Computed values

crystal, case, functional, remark, E_a from the adsorbed reactant [eV]
"H-transfer step from adsorbed BHN(CH3)2 to the Mo(111) surface, BHN(CH3)2* → BN(CH3)2* + H*", -, RPBE//rev-vdW-DF2, -, 0.23
the reaction NH2* → NH* + H* on Si-terminated tetragonal MoSi2(112) precovered with 9.7 N per nm², 1.24 nm² cell, RPBE//rev-vdW-DF2, "the surface itself rearranges; the layer has a lower arrangement that the search missed; the barrier may be too high, as the path starts above the reactants' lowest state; may include a further rebuilding of the surface; the barrier may be too low, as DFT didn't follow the whole path", 2.27